LuCoSi (Pnma, no. 62); r2SCAN; logarithmic derivative of the magnetic moment with respect to volume: 4.39; bulk modulus −V(∂P/∂V): 121 GPa